With DD-PBE0, we obtain for low-density a-InGaZnO4 (4.75 g/cm³) with interstitial H (168-atom supercell, sample 7, E_F at the CBM, referenced to ½H2) (remark: a learned potential made the glass; not checked against measurements) a formation energy E^f[X^q] of the lowest-energy site, q = +1 of -0.45 eV and a formation energy of the charge -1 defect at its most stable site, with only hydrides counted in the -1 state of -0.34 eV.